DFT results

| compound | space group | theory | mean electron effective mass [electron masses] | measured |
|---|---|---|---|---|
| CuI (copper iodide) | P3m1 | PBE+D3(BJ) | 0.21 | CuI (F-43m): electron mass 0.33 m_e |